## Al2SbAs in P-4m2, Mn_Al center, ordered alloy
DD-RSH-CAM results
remark: this method missed its lab check on levels
spectral width of the emission at room temperature (e⁻ capture, initial q = 0): 0.25 eV

## homogeneous gas reaction in which WO2Cl2 and SiH(CH3)3 swap ligands to yield WH(O)2Cl and SiCl(CH3)3
transition-state theory with Eckart tunneling on ωB97M-V//ωB97X-D3(BJ) results
remark: not checked against measurements
log10 of the per-collision reaction probability at 100 °C in the high-pressure limit: -15.9
log10 of the per-collision reaction probability at 200 °C in the high-pressure limit: -13.7
log10 of the per-collision reaction probability at 300 °C in the high-pressure limit: -12.3
log10 of the per-collision reaction probability at 400 °C in the high-pressure limit: -11.3

## GaP, S_P–V_Ga pair, charge 0, spin 1, about C3v symmetry, nucleus: P with 3 Ga at 2.34 to 2.36 Å, with the most spin, mean of 3 alike
HSE06 results
site spin magnetisation (Voronoi-cell integration): 0.463 electrons
s contribution to the site's PAW-sphere spin magnetisation: 0.027 electrons
p-orbital spin population in the atom's PAW sphere: 0.247 electrons
d-orbital spin population in the atom's PAW sphere: -0.001 electrons

## dissociation of adsorbed SiH3CH3 into SiH2CH3* and H* on Si-terminated NbSi2(10-12) bearing 7.8 CH3 per nm², supercell area of 1.53 nm²
r²SCAN+rVV10//rev-vdW-DF2 results
remark: the same calculation in rev-vdW-DF2 missed its lab check on clean surfaces' barriers; the surface itself rearranges; the barrier may be far too high, as the path may not begin at the reactant's lowest pose; the layer rearranges into a higher form than its reference, and a lower one may exist; may include a further rebuilding of the surface
energy barrier for the surface reaction from the adsorbed initial state: 0.26 eV

## gas-phase formation of In(CH3)I2 and CH4 from In(CH3)2I and HI by protonolysis
transition-state theory with Eckart tunneling on ωB97M-V//ωB97X-D3(BJ) results
remark: this method missed its lab check on rates
decadic logarithm of the reaction rate constant in cm³ per molecule per second at 100 °C in the high-pressure limit: -18.9
decadic logarithm of the reaction rate constant in cm³ per molecule per second at 200 °C in the high-pressure limit: -17.7
decadic logarithm of the reaction rate constant in cm³ per molecule per second at 300 °C in the high-pressure limit: -16.9
decadic logarithm of the reaction rate constant in cm³ per molecule per second at 400 °C in the high-pressure limit: -16.3

## Er-doped polar orthorhombic Hf0.5Zr0.5O2 (Pca2₁) with Er on 6.25% of cation sites and charge-compensating vacancies on 1.56% of O sites, (111) epitaxial film, -2% biaxial strain, alloy modeled by one Hf15Zr15Er2O63 SQS, polarization reversal of 32 formula units along the lowest path found without constraints
LDA results
remark: not checked against measurements
polarization switching barrier: 32.9 meV per formula unit

## unmodified ruthenium (10-10), ordered monolayer of the carboxylic acid C13H26O2 (R-COOH → RCOO* + ½ H2, R = dodecyl), areal density 3.49 nm⁻², 2-molecule supercell
r²SCAN+rVV10 on rev-vdW-DF2 geometries results
remark: not checked against measurements
reaction energy per molecule relative to the uncoated surface and gas-phase molecules (negative = favorable): -2.87 eV
substrate workfunction (WF) before SAM deposition: 4.83 eV

## interstitially incorporated O close to where an amorphous Al2O3 film meets a single layer of MoS2, depth 2.1 Å in a-Al2O3 from interface 1, q = +2: 1 Al and 1 O neighbours, q = -2: 2 Al and 1 H neighbours
HISS results
remark: one site in one model; includes a wider rearrangement of the stack; not converged with the cell's size; an unsure charge correction; its depth differs with its charge; the same calculation in HSE06 missed its lab check
effective correlation energy U_eff at charge state +1: -1.26 eV